ωB97M-V//PBE0-D3(BJ) run on gas-phase reaction Cu(nacnac)(NH3) → Cu(nacnac) + NH3, nacnac: N,N'-dimethyl-2,4-pentanediiminato (remark: this method missed its lab check) finished: Gibbs energy of reaction at 500 K and 1 bar = 5 kJ/mol, Gibbs energy of reaction at 700 K and 1 bar = -22 kJ/mol